cubic BN, antisite B on the N sublattice (B$_{N}$), charge -1, spin 1/2, about C3v symmetry, nucleus: B with 4 B at 1.60 to 1.73 Å, part of the defect and with the most spin; HSE06 (remark: in a test radical the isotropic part was over 25% off the all-electron value); boron-11 hyperfine tensor eigenvalue closest to zero: -30.6 MHz; boron-11 HFC principal value (second largest in magnitude): -30.6 MHz; ¹¹B principal hyperfine component A$_{zz}$ (largest in magnitude): 65.9 MHz; core-polarization correction to the ¹¹B Fermi-contact hyperfine coupling: -39.1 MHz